## W2Cr3Mo in Amm2
DFT (PBEsol) results
calculated band gap: 0.00 eV

## Cd2Mg2S3Se in Pmm2, under 1 GPa pressure
DFT (LDA) results
atomic volume: 23.8 A^3/atom